[r²SCAN] Au2P3 in C2/m, monoclinic: formation energy = -0.17 eV/atom [observed: formation enthalpy -23.3 kcal/mol (298 K)]
[HSE06] YbZnSi in P63/mmc, hexagonal: ρ = 7.02 g cm⁻³
[r2SCAN+U] tungsten(III) chloride in P63/mcm, hexagonal: largest site-resolved magnetic moment = 1.86 μ_B, net magnetization = 0.00 T
[r2SCAN+rVV10] NbO2Cl in Pnma: net magnetization = 0.00 μB per atom
[r²SCAN] Ta2NiP in Amm2, orthorhombic: mean atomic volume = 14.2 A^3/atom
[r²SCAN] RbCu2I3 in Cmcm, orthorhombic: ρ = 4.73 g cm⁻³, energy above the convex hull of competing phases = 9 meV atom⁻¹, energy of cohesion = 2.76 eV/atom
[r²SCAN] NaGdCu2F8 in I422: mean atomic volume = 12.5 A^3/atom
[r2SCAN+rVV10] uranyl metaborate in C2/c, monoclinic: bulk modulus B = 54 GPa